[DFT (PBEsol)] NiPt2 (space group C2/m): density of states within about 0.2 eV of the Fermi energy = 1.690 states/eV per atom, spin polarisation near the Fermi level = -34.60 %, maximum atom-resolved spin moment = 0.644 μB